Simulation summary

| crystal | space group | system | theory | remark | result |
|---|---|---|---|---|---|
| tungsten sulfide WS$_{2}$ | - | 2D form, +1.5% uniaxial strain along the shortest lattice vector | DFT-LDA | - | IP 5.87 eV |
| hafnium oxide HfO$_{2}$ | P4$_{2}$/nmc, No. 137 | (001)-plane biaxial strain: -1% | DFT (PBEsol) | doubtful | hole effective mass m$_{h}$* harmonically averaged over directions 1.201 m_0 |
| magnesium scandium gallium oxide MgScGaO$_{4}$ | R3m, No. 160 | (0001)-plane biaxial strain: +1.6%, cell clamped out of plane | mBJ | - | computed band gap 5.14 eV |
| NbNO$_{5}$ | P4/nmm, No. 129 | - | HSE06@PBE | - | computed E$_{g}$^dir 4.546 eV |
| potassium zinc zirconium sulfide K$_{2}$ZnZrS$_{4}$ | F-43m, No. 216 | - | SevenNet-0 (machine-learned potential) | - | lowest optical-branch frequency at the BZ center (negative for an imaginary mode) -134.7 cm^-1 |
| BaAl2HfO6 | P4/mmm | - | r2SCAN+rVV10 | - | hole effective mass m$_{h}$* harmonically averaged over directions 2.056 m_0 |
| LiInSeTe | I212121 | +0.75% biaxial strain in the (001) plane | DFT (PBE) | - | hole effective mass m$_{h}$* harmonically averaged over directions 0.398 m_0; strain energy per atom 0.285 meV per atom; mean in-plane stress σ$_{∥}$ (positive = tensile) 0.223 GPa |
| CuSbOSe | R3m, No. 160 | 2 GPa | SevenNet-l3i5 (machine-learned potential) | - | atomic volume 18.3 Å^3/atom |